We ran optB86b-vdW on AuAsTe4 (C2/m) (+0.75% uniaxial strain along [100]) and found that its DOS within ~0.2 eV of E_F is 0.494 states/eV per atom. We ran BLYP on Ca2Ga3Zn (Cm) and found that its DOS within ~0.2 eV of E_F is 0.339 states/eV per atom. When orthorhombic NiCo3Rh2Ti2 (Fmmm, No. 69) is calculated with mBEEF, the DOS within ~0.2 eV of E_F is 0.742 states/eV per atom. We ran DFT (LDA) on HfNbZn2 (Fm-3m) and found that its DOS within ~0.2 eV of E_F is 1.034 states/eV per atom and its avg. Fermi velocity v_F is 2.473 10⁵ m/s. When hexagonal Cu4Ti3Si2 (P-62m, No. 189) is calculated with DFT-HSE06, the DOS within ~0.2 eV of E_F is 0.333 states/eV per atom. We ran WC on cubic PtGe (platinum monogermanide) (P213, No. 198) and found that its DOS within ~0.2 eV of E_F is 0.324 states/eV per atom. We ran DFT-PBEsol on trigonal Cd4Li5 (P-3m1, No. 164) and found that its DOS within ~0.2 eV of E_F is 0.367 states/eV per atom. When trigonal Ga2Pd2ScBa (P-3m1, No. 164) (using the BaYPd2Ga2 cell parameters) is calculated with DFT-r2SCAN, the DOS within ~0.2 eV of E_F is 0.793 states/eV per atom, the Drude ħω_p (rms average over x, y and z) is 3.733 eV, the intraband plasma energy for polarisation parallel to the basal plane is 4.418 eV, the (ρλ)_avg over directions is 16.48 10⁻¹⁶ Ω m², the in-plane ρ_0 × λ (⊥ c) is 12.25 10⁻¹⁶ Ω m² and the ρλ along the c-axis is 53.25 10⁻¹⁶ Ω m². When orthorhombic AlCd2 (Cmmm, No. 65) is calculated with DFT-HSE06, the DOS within ~0.2 eV of E_F is 0.298 states/eV per atom. When Mg4PdTl (I422) is calculated with HLE17, the DOS within ~0.2 eV of E_F is 0.351 states/eV per atom. We ran TASK on cubic IrNbMoTi (F-43m, No. 216) and found that its DOS within ~0.2 eV of E_F is 0.539 states/eV per atom and its avg. Fermi velocity v_F is 3.181 10⁵ m/s. When tetragonal InAu5 (P4/mmm, No. 123) is calculated with DFT (LDA), the DOS within ~0.2 eV of E_F is 0.359 states/eV per atom. When orthorhombic TaSi2 (tantalum disilicide) (Fddd, No. 70) (+4.5% [100]/[001] shear strain) is calculated with DFT-r2SCAN, the DOS within ~0.2 eV of E_F is 0.247 states/eV per atom, the E(ε) − E(0) is 13.88 meV atom⁻¹ and the shear stress is 6.684 GPa. When BaZnAlSi2 (I-4m2) is calculated with rev-vdW-DF2, the DOS within ~0.2 eV of E_F is 0.381 states/eV per atom. When orthorhombic VK2I3F (Immm, No. 71) is calculated with AM05, the DOS within ~0.2 eV of E_F is 0.395 states/eV per atom, the spin polarisation in the vicinity of the Fermi level is 100 % and the largest atomic spin magnetic moment is 2.858 μB. When FeSi-type chromium monosilicide is calculated with LAK, the DOS within ~0.2 eV of E_F is 0.928 states/eV per atom. We ran DFT-PBEsol on orthorhombic WRuCN (Amm2, No. 38) and found that its DOS within ~0.2 eV of E_F is 0.491 states/eV per atom. We ran SCAN+rVV10 on C15 V2Ta (-0.8% isotropic strain within the (111) plane) and found that its DOS within ~0.2 eV of E_F is 1.421 states/eV per atom, its E(ε) − E(0) is 0.393 meV atom⁻¹ and its mean in-plane stress (negative in compression) is -1.028 GPa. When trigonal PdCo5 (P-3m1, No. 164) is calculated with DFT-r2SCAN, the DOS within ~0.2 eV of E_F is 0.764 states/eV per atom, the spin polarisation in the vicinity of the Fermi level is -63.64 % and the largest atomic spin magnetic moment is 2.013 μB. When LaAl2Si2 (P-3m1) (+2% biaxial strain in the (0001) plane) is calculated with r2SCAN+rVV10, the DOS within ~0.2 eV of E_F is 0.355 states/eV per atom, the E(ε) − E(0) is 6.598 meV atom⁻¹ and the mean in-plane stress (negative in compression) is 2.383 GPa. We ran DFT-PBEsol on hexagonal ZnZr5 (P-62m, No. 189) and found that its DOS within ~0.2 eV of E_F is 0.975 states/eV per atom, its G_Hill is 42.12 GPa, its Young's modulus E in the Hill approximation is 110.5 GPa, its single-crystal elastic constant C11 is 151.2 GPa, its single-crystal elastic constant C12 is 61.63 GPa and its single-crystal elastic constant C13 is 70.97 GPa. When orthorhombic PdBaAs2 (Cmcm, No. 63) is calculated with DFT-HSE06, the DOS within ~0.2 eV of E_F is 0.266 states/eV per atom. We ran vdW-DF-cx on Nb (Im-3m) (-2% biaxial strain in the (001) plane) and found that its DOS within ~0.2 eV of E_F is 1.495 states/eV per atom, its avg. Fermi velocity v_F is 5.649 10⁵ m/s, its E(ε) − E(0) is 11.69 meV atom⁻¹ and its mean in-plane stress (negative in compression) is -5.840 GPa. When trigonal V3TiC2 (P3m1, No. 156) is calculated with DFT-HSE06, the DOS within ~0.2 eV of E_F is 0.490 states/eV per atom.